Calculated properties

## Rb$_{2}$NaRhI$_{4}$Br$_{2}$ (C2/m, monoclinic)
HSE06 results
theoretical lowest direct band-gap energy E$_{dir}$: 2.477 eV